PBEsol gives Lu2BaTe4 [Pnma] a bulk modulus B0 of 45 GPa.